MgZnHf2O6 (space group R3) by HSE06@PBE → theoretical E_g 6.33 eV
SnGe₇ (space group P3m1, no. 156) by RPBE → ΔH_f 0.04 eV atom⁻¹
InAlAsSb (space group Pmm2, no. 25), +0.75% equibiaxial strain in (100) by SevenNet-0+D3(BJ) (machine-learned potential) → minimum optical phonon frequency ω_min at the Γ point (imaginary modes negative) 68.40 cm^-1
CsVI₃ (space group P6₃/mmc, no. 194), spin-unpolarized by r2SCAN meta-GGA → total energy referenced to the ferromagnetically initialised calculation 2180 meV per V atom
Ba₃Hf₃Al₂C₂ (space group P-4m2, no. 115) by PET-OMat-S (machine-learned potential) → ΔH_f 0.30 eV atom⁻¹
VSi5C6 (space group P-4m2), at 10 GPa by DFT (PBEsol) → relative change in volume ΔV/V_0 -4.136 %
SmGd (space group P63/mmc) by MACE-MPA-0 (machine-learned potential) → elastic stiffness constant C44 22.33 GPa, ν_VRH 0.249, longitudinal acoustic velocity (polycrystalline average) 3.048 km s⁻¹, S-wave velocity of the polycrystalline material 1.763 km s⁻¹, Debye temperature from elastic constants 181.3 K
SrAl₂ZrO₆ (space group P4/mmm, no. 123) by WC → hole eff. mass (directional harmonic avg.) 0.786 m₀
HgZnSSe (space group R3m), -1.2% uniaxial strain along [0001] by Stillinger-Weber (force field) → minimum optical phonon frequency ω_min at the Γ point (imaginary modes negative) 75.00 cm^-1
RuCoVSi₆ (space group I4mm, no. 107) by DFT (PBE) → density 4.919 g/cc, nearest-neighbor distance averaged over all atoms 2.399 Å, lattice parameter a 3.563 Å, c-axis lattice parameter 20.18 Å, mean distance d_avg of the 8 nearest atoms from the V site 2.540 Å
GaSc₂AlN₄ (space group I4/mmm, no. 139), under 6 GPa by HSE06 hybrid DFT → theoretical minimum vertical band gap 1.915 eV
Ti3PtSi4 (space group P21/m), +2.4% uniaxial strain along [100] by DFT (PBE) → longest Ti–X distance (X = first-shell neighbor) 2.926 Å, average Poisson strain -0.846 %